DFT results

With r²SCAN+rVV10, we obtain for niobium manganese silicide (Nb2MnSi2) (P4/mbm) (remark: not the ground state) a density of states within about 0.4 eV of the Fermi energy of 0.418 states/eV per atom, a near-E_F spin polarization of 29.35 % and a maximum atom-resolved spin moment of 3.456 Bohr magnetons.
Calculations on Sc2GaBN4 (P1) with r²SCAN (remark: doubtful: a reported test of magnetic order or of stability may not show what is said of it) yield an atomic volume of 12.0 Å³ per atom.
With MACE-MPA-0+D3(BJ) (machine-learned potential), we obtain for a Re_Ga center in beta-gallium monosulfide (P63/mmc) (1 of 16 replaced) a substitution energy E_sub of 3.04 eV.
With GGA-PBEsol, we obtain for Na2H6N4C4O5F (Cm) (mid pair) a unit-cell parameter a of 10.68 Å, a unit-cell parameter b of 12.94 Å, a c lattice constant of 7.437 Å and a d_min(F–F) of 3.356 Å.
Calculations on the (101) face of MgZr4Cu intermetallic (P4/mmm) (film 12.1 angstroms in thickness) with r²SCAN yield a density of states within about 0.2 eV of the Fermi energy of 0.865 states/eV per atom.
Calculations on Co substituting for Rh in Ti3IrRhIn3 (P3) (1 in 6) with HSE yield a density of states within about 0.4 eV of the Fermi energy of 0.298 states/eV per atom.
With LDA, we obtain for a v_Pt^0 center (12-fold site) in Pt5InBi intermetallic (P4/mmm) (28-atom supercell, elemental reference states) (remark: doubtful: it includes the strain energy of another functional's geometry) a defect formation energy of 0.99 eV.
Calculations on vanadium tin selenide (VSnSe4) (P2/m) with r²SCAN+D3(BJ) yield a theoretical E_gap of 0.00 eV.
With r²SCAN+D3(BJ), we obtain for a v_Te^0 center (next to 3 Zr) in Hf4ZrS8Te2 (P3m1) (45-atom supercell, elemental reference states) a defect formation energy of 2.41 eV.
With GGA-PBEsol, we obtain for a Pt_Co^0 center (next to 2 Co, 6 Ni and 4 Pt) in Co3Pt2Ni3 intermetallic (P-4m2) (32 atoms per supercell) a density of states within about 0.4 eV of the Fermi energy of 1.227 states/eV per atom, a near-E_F spin polarization of -50.32 %, a total spin moment m_s of the cell of 30.39 Bohr magnetons and a maximum atom-resolved spin moment of 1.835 Bohr magnetons.
With r²SCAN, we obtain for a v_Zr^0 center (site 2 of 2) in Zr4C2SbAs (P-6m2) (32 atoms per supercell) a density of states within about 0.4 eV of the Fermi energy of 0.415 states/eV per atom.
Calculations on a Si_Sn^0 center (site 1 of 2) in Si5GeSn4 (I-4m2) (30 atoms per supercell) with HSE yield a theoretical largest spacing between adjacent energy levels near the Fermi level of 0.787 eV and a theoretical energy gap between occupied and unoccupied states of 0.787 eV.